Calculated properties

At the r²SCAN+SOC level, Zr2MoB6 [No. 191] shows a D(E) averaged from about 0.2 eV below to about 0.2 eV above EF of 0.383 states/eV per atom.